With r2SCAN meta-GGA, we obtain for a CoSnF6(10-10) slab (space group R-3) (film 7.6 angstroms in thickness) a largest spin moment on one atom of 2.690 μB.

Calculations on the (11-20) surface of HfTaCN (space group R-3m) (4.8 Å film) with HSE06 hybrid DFT yield a calculated band gap of 0.0 eV.